DFT results

Q: What does PET-OMAD-S (machine-learned potential) give for Al3N7Sc3Y [R3m, rhombohedral]?
A: The bulk elastic modulus is 209 GPa.